crystal; symmetry; case; method; remark; result
Ru; P63/mmc; cleavage through a sheet of interstitial H in the (0001) plane, 3.95 H per nm² or 1 per 4 primitive cells of the plane, neutral cell, cut between atomic planes 2.13 Å apart; r2SCAN+rVV10 on r2SCAN geometries; not checked against measurements; relaxed W_sep (total for the two surfaces) 5.91 J/m^2
Be-doped rutile TiO2 (1 Be on Ti sites and 1 on interstitial sites per 8 f.u.); -; minimum-energy configuration among those tried, relaxed to σ = 0, SG P1, ideal rutile axes a ≤ b, one domain, 0 K, constant strain; PBEsol; "the same calculation in r2SCAN+rVV10 missed its lab check; the rutile cell is partly reconstructed; seems to include a switch that may be irreversible; the cell is polar, so this may be a frozen ferroelectric's response; undoped rutile TiO2 comes out much too soft"; "effective dielectric constant along the b axis over a ±1 MV/cm field range 305; ΔP_b at 1 MV/cm (stiffer polarity) 22.56 μC/cm²; charged energy density for a b-axis field of 1 MV/cm with the dielectrically stiffer polarity 9.15 J/cm³; field-induced polarization at 1 MV/cm along b in the softer sense 31.25 μC/cm²; stored energy density at 1 MV/cm along the b axis for the softer field polarity 9.02 J/cm³"
cyclo[CCHCHCHCH] adsorbed on Ni(111); -; -; rev-vdW-DF2; -; "q_ads (Bader) -0.49 e; ΔWF on adsorption, 0.85 nm² per adsorbate -0.75 eV; highest harmonic vibrational frequency of the adsorbate 3104 1/cm"
gaseous VCl3I; -; name: trichloroiodovanadium; PBE0-D3(BJ)//ωB97X-D3(BJ); "not checked against measurements; the double hybrid and the other functionals disagree"; IP_vert 9.06 eV
atomic O adsorbed on Si-terminated hexagonal MoSi2(10-11); -; -; optB88-vdW//rev-vdW-DF2; the same calculation in rev-vdW-DF2 missed its lab check; ΔE_f [H2O(g)/H2(g) reference] -1.11 eV
4H-SiC; -; substitutional Os on the Si site (Os_Si), quasi-cubic (k) Si site, total magnetic moment 1 μB for q = +1 and 0 μB for q = 0, metastable configuration for q = 0; HISS + one-dimensional multiphonon theory with HSE06 coupling; "from an extrapolated curve; other routes probably dominate; such values missed their lab check badly, and real capture can be far faster"; hole trapping cross-section at 300 K, direct multiphonon mechanism, trap charge 0 before capture 2.2e-21 cm²
normal Hf-O bond near the interface of a-HfO2 on a-InGaZn4O7; -; 1.7 Å into the amorphous HfO2 from interface 2, total charge 0, reaction: among the atoms of Hf-O + HF, a step that breaks In-F, Zn-F, Hf-O, Hf-O and O-H and forms Zn-O, O-H, Hf-F and Hf-F; RPBE; "one path at one site in one model; may include a change elsewhere in the stack; not checked against measurements"; total-energy change from initial to final state 1.11 eV
free pair of neutral titanium and hafnium atoms; -; lowest electronic state found, positive when Hf carries the partial positive charge; scalar-relativistic r2SCAN; -; "dipole moment with the atoms 0.3 Å apart -1.85 D; dipole moment with the atoms 0.35 Å apart 0.78 D; dipole moment with the atoms 0.4 Å apart 1.14 D; dipole moment with the atoms 0.45 Å apart 0.81 D; dipole moment with the atoms 0.5 Å apart 0.60 D; dipole moment with the atoms 0.6 Å apart 0.40 D"
the gas-phase reaction Al(MeCp)3 → Al(MeCp)2 + MeCp; -; -; CCSD(T)//PBE0-D3(BJ); not checked against measurements; bond strength as the dissociation enthalpy at T = 298 K 266.6 kJ/mol
La2BiO2; I4/mmm; r2SCAN structure; r2SCAN; -; "resistivity–mean free path product for transport along a, constant-λ approximation 19.1 ×10⁻¹⁶ Ω m²; resistivity–mean free path product for transport along c, constant-λ approximation 17900 ×10⁻¹⁶ Ω m²; ρλ product (constant mean free path, from the direction-averaged conductivity) 28.7 ×10⁻¹⁶ Ω m²"
ZrO2(-111) (monoclinic, hydroxylated, bridging OH at 4.5 nm⁻²); -; "O atom (in C2H7NOZr; bonded to H and Zr) of the adsorbed product of the step (O)2Zr(NMe2)2* + H2O → (O)2Zr(NMe2)(OH)* + HNMe2 (earlier: Zr(NMe2)4 binds at O-H and loses NMe2 as HNMe2, then the grafted group loses NMe2 as HNMe2 to another O-H), surface concentration Γ = 0.75 nm⁻²"; PBEsol ΔSCF on r2SCAN+rVV10 geometries; "its lab check passed, but had no case like this; the product may have lower forms"; "O 1s binding energy (referenced to the vacuum level of the adsorbate-free surface, calibrated to one measured line) 536.15 eV; O 1s relative binding energy (substrate line set to zero) 1.32 eV"
a-InGaZnO4 at a low density of 5.24 g/cm³; -; "In atom (bonded to 4 O; to 5 O without the defect; 2.58 Å from the defect) at an O vacancy (charge +2; the missing O was bonded to 1 In, 1 Ga and 1 Zn; nearest metals In at 2.6 Å, Zn at 2.9 Å and Zn at 3.4 Å)"; r2SCAN; "such values missed their lab check, which had only other elements; a learned potential made the glass; includes a lasting rearrangement of the glass"; "¹¹⁵In quadrupole coupling C_Q (eQV_zz/h) 384 MHz; η_Q 0.64"
gas-phase reaction SiMe3(OEt) + H2O → SiMe2(OH)(OEt) + CH4; -; -; ωB97M-V//PBE0-D3(BJ); -; "ΔH_298K for the reaction -113.1 kJ/mol; Gibbs energy change on reaction at 298 K and 1 bar -111 kJ/mol; Gibbs energy change on reaction at 500 K and 1 bar -109 kJ/mol; Gibbs energy change on reaction at 700 K and 1 bar -108 kJ/mol"
free-standing TiO2(101) thin film (rutile, P42/mnm, 5 cation layers); -; unpassivated; one-shot HSE06 on r2SCAN+rVV10 orbitals and geometries; not checked against measurements; γ_surf (mean of both faces) 1.16 J/m^2
gas-phase reaction Si(NEtMe)(OMe)3 → Si(NHMe)(OMe)3 + C2H4; -; -; CCSD(T)//PBE0-D3(BJ); not checked against measurements; ΔH_298K for the reaction 75.4 kJ/mol
wurtzite-type ZnO containing 4.17 at.% substitutional sulfur on an anion basis; -; Zn48O46S2 supercell, cell relaxed to zero stress, no domain walls; r2SCAN; the same calculation in r2SCAN+rVV10 missed its lab check; "33 component of the piezoelectric strain tensor d 11.2 pm/V; 31 component of the piezoelectric strain tensor d -5.6 pm/V; 15 component of the piezoelectric strain tensor d -12.8 pm/V; d33,f (clamped film, along c) 5.65 pm/V"